compound & space group & method & elastic constant C33 [GPa] & elastic constant C44 [GPa] & VRH Poisson's ratio & longitudinal wave speed cL in a polycrystal [km s⁻¹] & isotropic aggregate VS [km s⁻¹] & elastic Debye temperature θD [K] \\
\hline
Mo1 Nb3 W4 & P4mm, #99 & PBEsol & 418.6 & 83.55 & 0.328 & 5.259 & 2.659 & 350.4 \\